compound	space group	case	functional	remark	total magnetic moment per atom [μB/atom]
AlCr₅	P4/mmm	(101)-oriented surface, film thickness 8.2 Å	DFT (r2SCAN)	doubtful	0.61
CdCoMnSi	P4mm	(110)-oriented surface, film thickness 7.8 Å	DFT-PBEsol	-	0.78
Mn₂NbZr	Fm-3m	(110)-oriented surface, film thickness 4.4 Å	DFT-PBEsol	-	0.76
Sn₂ZnGd	P4/nmm	-	DFT-PBEsol	-	1.75